Computed values

Q: What does LDA give for Eu3Fe5O12 in Ia-3d?
A: The Eu spin moment is 6.15 Bohr magnetons and the Fe spin moment is 2.83 Bohr magnetons.

Task: estimate the r2SCAN result for wakefieldite (YVO4) (on the r2SCAN+D4 structure).
Answer: electronic contribution to the dielectric constant 3.97